## third transition state in the aqueous cleavage of the Si-Si bond of Si(OH)3-SiH2CH3 (a cluster model of carbon-doped silicon) by F⁻, 3 further explicit waters, etchant at 1 mol/L, associative path; at this point: H transfer
ωB97M-V/SMD//B3LYP-D4 results
intrinsic atomic orbital partial charge on the central silicon atom: 1.97 e
leaving-silicon IAO charge: 0.14 e

## post-reactive complex for RhH2Cl + AlH3 → RhH3 + AlH2Cl (ligand exchange, gas phase), singlet state
ωB97X-D3(BJ) results
ΔS(298 K, 1 bar) relative to separated reactants: -139.7 J/(mol K)
r_Rh–Al (extra reactant–reactant bond): 2.37 Å
Mayer bond order for the additional inter-reactant Rh-Al bond: 0.72
r_Rh–H (extra reactant–reactant bond): 1.80 Å
Mayer bond order for the additional inter-reactant Rh-H bond: 0.43
q_Hirshfeld (first reactant fragment): -0.07 e

## BN (space group F-43m), C on B's site next to Si on B's site, charge 0
r²SCAN results
remark: such values missed their lab check
ΔE_B(N 1s) w.r.t. perfect bulk (initial-state approx., 1 atom, 1.3 Å from defect center): 0.61 eV
mean N 1s BE shift vs. defect-free bulk in the initial-state approximation (2 atoms 2.0 Å from the defect centre, lower-valued of 2 groups at this distance): 0.10 eV
initial-state N 1s core-level binding energy shift relative to the pristine crystal, averaged over 2 atoms at 2.0 Å from the defect center (higher value of 2 inequivalent site types at that distance): 1.01 eV
ΔE_B(N 1s) w.r.t. perfect bulk (initial-state approx., 1 atom, 2.5 Å from defect center): 0.17 eV
ΔE_B(N 1s) w.r.t. perfect bulk (initial-state approx., 1 atom, 2.6 Å from defect center): 0.14 eV
ΔE_B(N 1s) w.r.t. perfect bulk (initial-state approx., 1 atom, 3.1 Å from defect center): -2.47 eV

## the second transition state in the aqueous cleavage of the Hf-O bond of Hf(OH)F2-OHf(OH)3 (a cluster model of HfO2) by HF with H3O⁺, 3 further explicit waters, etchant at 1 mol/L, its parts already together, a path on which the metal first binds the new group; at this point: 2 H transfers
B3LYP-D4/C-PCM results
Hf-O bond distance (bond to the leaving group): 2.091 Å
magnitude of the unstable-mode frequency: 527 cm^-1